Simulation summary

With DD-RSH-CAM, we obtain for monoclinic Ag2 S2 Se2 Si1 Zn1 (C2, No. 5) a calculated energy gap of 2.22 eV.

With r2SCAN, we obtain for tetragonal Pt1 V7 (I4/mmm, No. 139) a calculated energy gap of 0.00 eV.